CaYAgS3 (P21/m), neutral Ag vacancy, 24-atom cell by r²SCAN -> theoretical widest gap near the Fermi level 1.768 eV, theoretical gap between filled and empty levels 0.000 eV
Fe<sub>2</sub>TiSr<sub>3</sub>O<sub>9</sub> (P-3m1), Ru<sub>Fe</sub>, 1 of 6 replaced by r²SCAN -> lattice constant a 5.488 Å, lattice constant c 6.723 Å, mean distance from the doped site to its 6 nearest neighbours 1.936 Å, change in volume per atom 1.940 %